Calculated properties

With r2SCAN+rVV10, we obtain for orthorhombic CsIn<sub>2</sub>Br<sub>3</sub> in Cmcm, no. 63 a formation energy per atom of -1.12 eV per atom.